DFT results

Q: What does DFT-LDA give for a 2D form of AsSeCl (P6_3mc) (3 layers) (remark: doubtful)?
A: The electron affinity (EA) is 6.73 eV.

Q: What does DFT (PBEsol) give for the (10-11) surface of RaAs2O6 (P-31m) (10.4 Å film) (remark: doubtful: the cell isn't fully relaxed)?
A: The electron affinity (EA) is 3.78 eV.

Task: estimate the HSE06 hybrid DFT result for the (100) facet of InGaPAs (Pmm2) (10.1 Å film).
Answer: electron affinity (EA) 3.97 eV

Q: What does MS-PBEl give for a 2D form of ZrS3 (P2_1/m) (2 layers)?
A: The electron affinity (EA) is 4.65 eV.

Task: estimate the HISS result for the (100) surface of Cs2MnF2Cl4 (I4/mmm) (3.4 Å film).
Answer: electron affinity (EA) 5.23 eV

Task: estimate the HISS result for the (001) facet of Pb4CdS5 (I4/m) (8.8 Å film).
Answer: electron affinity (EA) 3.14 eV

Q: What does HISS give for the (110) facet of Tl3In2I5 (C2/m) (9.2 Å film)?
A: The electron affinity (EA) is 2.82 eV.

Q: What does r2SCAN meta-GGA give for the (010) facet of CaYCuTe3 (P2_1/m) (6.3 Å film)?
A: The electron affinity (EA) is 3.75 eV.

Q: What does SG4 give for the (010) surface of MgHgZnS3 (Imm2) (6.0 Å film)?
A: The electron affinity (EA) is 3.83 eV.

Task: estimate the r2SCAN meta-GGA result for a (11-20)-oriented film of MgCuAs (about 8 Å thick (on the ordered crystal's own axes), with Zn for the outermost Mg).
Answer: electron affinity (EA) 4.33 eV

Task: estimate the rVV10 result for a 2D form of LaH2I (P-3m1) (1 layer).
Answer: electron affinity (EA) 3.98 eV

Task: estimate the HSE06 hybrid DFT result for the (11-20) surface of Li4SrBi2 (R-3m) (9.5 Å film).
Answer: electron affinity (EA) 2.83 eV

Task: estimate the r2SCAN meta-GGA result for the (10-10) surface of AgAlS2 (R-3m) (10.1 Å film).
Answer: electron affinity (EA) 5.48 eV

Task: estimate the HSE06 hybrid DFT result for the (010) facet of ordered Si0.5Ge0.25Sn0.25 (Fmm2) (14.5 Å film, hydrogen-capped).
Answer: electron affinity (EA) 3.63 eV

Q: What does AM05 give for the (010) facet of Cs2Ge3Te5 (C2/m) (4.3 Å film)?
A: The electron affinity (EA) is 3.31 eV.

Q: What does DFT (PBEsol) give for the (100) facet of MgCd2S2Se (Imm2) (6.2 Å film)?
A: The electron affinity (EA) is 3.95 eV.

Q: What does HSE06 hybrid DFT give for the (100) facet of Cs2CdAsH (P2_1/m) (7.2 Å film)?
A: The electron affinity (EA) is 0.76 eV.

Q: What does r²SCAN+rVV10 give for a 2D form of ordered In0.5Al0.5Cl3 (C2) (3 layers)?
A: The electron affinity (EA) is 3.78 eV.

Q: What does r2SCAN meta-GGA give for the (010) facet of ordered In0.5Al0.5Se (P-1) (15.1 Å film)?
A: The electron affinity (EA) is 4.07 eV.

Task: estimate the DFT (PBEsol) result for the (100) facet of CaTiN2 (Pmmn) (5.4 Å film).
Answer: electron affinity (EA) 2.09 eV

Q: What does BLYP give for the (11-20) facet of K2PbSnAs2 (P3m1) (10.5 Å film)?
A: The electron affinity (EA) is 2.88 eV.

Q: What does optPBE-vdW give for the (100) facet of Cu2InAlTe4 (I-42m) (9.1 Å film)?
A: The electron affinity (EA) is 4.08 eV.

Q: What does HSE06 hybrid DFT give for the (110) facet of fluorite-type RaF2 (9.0 Å film)?
A: The electron affinity (EA) is 0.71 eV.

Task: estimate the DFT (PBEsol) result for the (110) facet of LaNiBi (F-43m) (4.7 Å film).
Answer: electron affinity (EA) 2.69 eV

Task: estimate the HSE06 hybrid DFT result for the (001) facet of FeSeS (P2_13) (8.3 Å film).
Answer: electron affinity (EA) 3.42 eV

Task: estimate the AM05 result for the (100) surface of Cs2SnBrI3 (Immm) (11.5 Å film).
Answer: electron affinity (EA) 3.09 eV

Q: What does HSE06 hybrid DFT give for the (100) surface of Pb2SnSSe2 (Imm2) (4.2 Å film)?
A: The electron affinity (EA) is 3.08 eV.

Q: What does MS2 give for the (010) facet of CsAuS (Cmcm) (8.4 Å film)?
A: The electron affinity (EA) is 1.94 eV.

Task: estimate the r2SCAN meta-GGA result for the (110) surface of Pb2SSe (I41/amd) (8.5 Å film).
Answer: electron affinity (EA) 3.26 eV

Q: What does r2SCAN meta-GGA give for the (010) facet of Mg2GeO4 (Pbam) (13.5 Å film)?
A: The electron affinity (EA) is 2.72 eV.

Task: estimate the MVS result for the (110) facet of VN (I4_1md) (7.5 Å film).
Answer: electron affinity (EA) 2.94 eV

Task: estimate the r²SCAN+rVV10 result for the (10-10) facet of CsK2At3 (P-3m1) (18.1 Å film).
Answer: electron affinity (EA) 1.87 eV